BaCa2P2 (space group P-3m1) by r2SCAN and r2SCAN+rVV10 -> highest polar longitudinal frequency 324 cm-1
Sc4Ti3O12 (space group P1) by r2SCAN -> highest polar longitudinal frequency 805 cm-1
Mg$_2$VWO$_6$ (space group P1) by r2SCAN+U and HSE06 -> highest polar longitudinal frequency 811 cm-1
Sr$_4$CoMn$_2$O$_9$ (space group P1) by r2SCAN+U and HSE06 -> highest polar longitudinal frequency 725 cm-1
V$_2$Si$_2$O$_7$ (space group P-1) by r2SCAN+U and HSE06 -> highest polar longitudinal frequency 1289 cm-1
ScGaAl$_2$O$_6$ (space group C2/c) by r2SCAN -> highest polar longitudinal frequency 901 cm-1
SrLaAgTe$_2$Se (space group Cmcm) by r2SCAN and r2SCAN+rVV10 -> highest polar longitudinal frequency 177 cm-1
GaO (space group Immm) by r2SCAN -> highest polar longitudinal frequency 616 cm-1